DFT results

With our DFT code (PBEsol), we obtain for Ru: the Ru(0001) surface with 2 C and 2 O added, structure 14e4fd an E − E$_{start}$ of 0.22 eV.
With our DFT code (PBE), we obtain for scandium-first Y$_{3}$Si$_{5}$ on silicon doped at 2 × 10²⁰ per cm³ a Schottky barrier to the conduction band of 0.000697 eV, an ideal work of adhesion of 2.52 J/m^2, a depth of the electron chemical potential in the slab's own bands of 0.00 eV and a log10 of the p-type specific contact resistivity of -8.05 Ω cm².
Calculations on a (0 1 0)-oriented marcasite FeTe$_{2}$ surface (no spin) with r2SCAN+rVV10 yield a specific surface energy of 1.19 J/m^2.
Calculations on CuHg4Te5 (Imm2) (no spin) with PBE yield a formation enthalpy of -0.13 eV/atom.
With r2SCAN, we obtain for Ba$_{3}$AlSnF$_{5}$ (R3m) an atomic volume of 21.9 Å³ per atom.
Calculations on a (0 0 1)-oriented Ba$_{2}$Ir$_{3}$PtSn$_{4}$ surface (P4mm) with PBE yield a specific surface energy of 0.78 J/m^2.
With r2SCAN, we obtain for the (11-20) surface of CuZnS2 (R3m) a vacuum work function of 5.97 eV.
Calculations on Ag on 3-plane BeTe on GaAs(110) with our DFT code (LDA) yield a Schottky barrier to the conduction band of 1.01 eV, a log10 DOS at mid-gap of 13.38 per eV and cm² and an ideal work of adhesion of 1.32 J/m^2.
With our DFT code (r2SCAN), we obtain for GaP grown at 1000 °C (anion share 0.75) with Mg at a doping level of 10^17.35 cm⁻³ a common logarithm of the number of holes per cubic centimeter of 17.31, an acceptor energy level of 0.0392 eV and a μ − μ$_{sat}$ of -0.843 eV.
Calculations on RePt$_{2}$Au$_{2}$ (P$\bar{3}$m1) (face: (0 0 1)) with r2SCAN, with faces that a learned potential relaxed and DFT didn't yield a 5 nm particle formation energy from slabs optimized with a machine learning potential rather than DFT of 0.232 eV/atom.
Calculations on Be-doped CuGaSe$_{2}$ (10^16.5 cm⁻³) grown at 350 °C with an anion share of 1 and a Cu share of 0.5 with VASP (PBEsol) yield an acceptor energy level of 0.0408 eV, a compensating charge density (log10 of the value in cm⁻³) of 18.52 and a μ − μ$_{sat}$ of -0.424 eV.
Calculations on the (10-11) surface of InSnAsO6 (P312) with r2SCAN+rVV10 (remark: may be polar) yield a specific surface energy of 1.32 J/m^2.